When a neutral interstitial N atom (N_i) in Zr3Co2Zn (P4/mmm, No. 123) (24-site supercell) is calculated with DFT-HSE06, the density of states N(E) averaged over approximately E_F ± 0.4 eV is 0.610 states/eV per atom.
When the Ni6BSn2 (111) surface (Fm-3m, No. 225) (4.3 Å thick film) is calculated with MACE-MPA-0 (machine-learned potential), the surface formation energy is 1.2 J m⁻².
We ran PBE0 on BaSr3Pd4Te4 (C2, No. 5) and found that its calculated bandgap is 1.4 eV.
We ran mBEEF on the HfNb5C4 (100) surface (C2/m, No. 12) (6.6 Å thick film) and found that its work function φ is 4.1 eV.
When a nanosheet of GeP (R3m, No. 160) (4 monolayers) is calculated with r2SCAN+D3(BJ), the cleavage energy is 0.3 J m⁻².
We ran DFT-r2SCAN on the AlB2 (10-11) surface (P6/mmm, No. 191) (18.3 Å thick film) and found that its surface formation energy is 1.5 J m⁻².
We ran DFT-PBEsol on the (001) surface of NaRuPb2O6 (P21/c) (12.1 Å film) and found that its work function φ is 4.4 eV.
We ran DFT-HSE06 on a neutral Te-on-Se antisite defect (Te_Se) in Ag2CdSiSeTe3 (Cm, No. 8) (32-site supercell) and found that its calculated largest gap near E_F is 1.092 eV and its calculated electronic gap between occupied and empty levels is 1.092 eV.
When Mg4Rh8AlSi3 (Pm-3m, No. 221) is calculated with DFT-HSE06, the calculated bandgap is 0.0 eV.
We ran r2SCAN+SOC on the PbCd2SeTe2 (010) surface (Cm, No. 8) (6.8 Å thick film) (remark: doubtful: it includes the strain energy of another functional's geometry) and found that its surface formation energy is 0.2 J m⁻².
When Ca2LaIr (Pnma, No. 62) is calculated with mBEEF, the density of states N(E) averaged over approximately E_F ± 0.4 eV is 0.781 states/eV per atom.
We ran MACE-MPA-0 (machine-learned potential) on a neutral Al-on-Au antisite in Sr2Au2Al (Fdd2) (30-atom cell, from the pure elements) and found that its defect formation enthalpy ΔH_f is 1.2 eV.
We ran DFT-HSE06 on KRb3Cl8F4 (I4/mmm) and found that its E_form is -1.4 eV/atom.
When the (001) surface of Ag8Zn2Ga (C2/m) (12.2 Å film) is calculated with PET-OMat-S (machine-learned potential), the surface formation energy is 0.9 J m⁻².
When the RuIr3 (111) surface (Pm-3m, No. 221) (6.6 Å thick film) is calculated with DFT-HSE06, the calculated bandgap is 0.0 eV.
When the BaZnSn2 (001) surface (Cmcm, No. 63) (4.7 Å thick film) is calculated with DFT-PBEsol, the density of states N(E) averaged over approximately E_F ± 0.2 eV is 0.521 states/eV per atom.
When the CaMgCu (010) surface (P21/c, No. 14) (8.5 Å thick film) is calculated with DFT-r2SCAN, the ⟨d_NN⟩ is 2.662 Å, the height difference between the highest and lowest nuclei in the film is 7.028 Å and the separation of the closest pair of atoms is 2.396 Å.
When Mg2Rh2Zn (P4/mbm, No. 127) is calculated with DFT-HSE06 (remark: doubtful), the density of states N(E) averaged over approximately E_F ± 0.2 eV is 0.302 states/eV per atom.
When AgCu5 (P4/mmm) is calculated with DFT (LDA) (remark: doubtful: it includes the strain energy of another functional's geometry), the E_form is 0.1 eV/atom.
We ran DD-r2SCANH on Bi substituting for Te (site 2 of 3) in Zn4STe3 (P3m1) (1 in 12) and found that its calculated electronic gap between occupied and empty levels is 0.000 eV.
We ran DFT-r2SCAN on a Si atom occupying a Ni lattice site (Si_Ni) in ilmenite NiTiO3 (R-3, No. 148) (1 in every 8 substituted) (remark: not the ground state) and found that its net spin magnetic moment per cell is 12 Bohr magnetons and its maximum atom-resolved spin moment is 1.589 Bohr magnetons.
We ran DFT-HSE06 on the KMnF4 (010) surface (P21/c, No. 14) (11.5 Å thick film) and found that its calculated bandgap is 4.1 eV.
When a thin (11-20)-oriented layer of Zr4CSb2As (thickness ≈ 7 Å, Sn substituted for the outermost Sb) is calculated with HSE03, the density of states N(E) averaged over approximately E_F ± 0.2 eV is 0.706 states/eV per atom.
We ran PBEsol+DMFT on the (11-20) surface of CoPdNi2 (R3m) (3.8 Å film) and found that its largest local d moment surviving at long times in the paramagnet is 1.670 Bohr magnetons, its largest instantaneous d-shell moment m_inst is 1.908 Bohr magnetons and its quasiparticle mass enhancement is 4.319.
When Al2S3 (C2/m) is calculated with MACE-MPA-0+D3(BJ) (machine-learned potential), the volume per atom is 19 Å^3/atom.
When a Ta atom occupying a Mo lattice site (Ta_Mo) (site 3 of 3) in WMo3Se4Te4 (Pmm2, No. 25) (1 in every 6 substituted) is calculated with HSE12 (remark: doubtful: the k-points may have missed a band edge, or a crossing of bands), the calculated electronic gap between occupied and empty levels is 0.516 eV.
We ran DFT-PBEsol on Ca2Pt2Sn (Immm, No. 71) (remark: without LO-TO splitting) and found that its maximum zone-center phonon frequency (no LO-TO splitting) is 205 cm⁻¹.
When a neutral vanadium vacancy (Vac_V) (11-fold site) in HfV6P4 (P-6m2, No. 187) (33-site supercell) is calculated with HSEsol, the density of states N(E) averaged over approximately E_F ± 0.4 eV is 0.561 states/eV per atom.
When a Ta atom occupying a Zr lattice site (Ta_Zr) in Zr2Co3Si4 (P21/c, No. 14) (1 in every 8 substituted) is calculated with DFT-HSE06, the ΔE_sub is 0.8 eV.
We ran DFT-HSE06 on a neutral S vacancy (V_S) (site 1 of 2) in Sc4S3 (Cmmm, No. 65) (supercell of 28 atoms, under scandium-rich conditions) (remark: doubtful: it includes the strain energy of another functional's geometry) and found that its defect formation enthalpy ΔH_f is 0.7 eV.
We ran EAM (force field) on the (110) surface of Zr2Al3 (P4/m) (9.4 Å film) and found that its surface formation energy is 1.3 J m⁻².
When Cd2Hg8Se3S5Te2 (C2, No. 5) is calculated with DFT-PBEsol, the volume per atom is 28 Å^3/atom.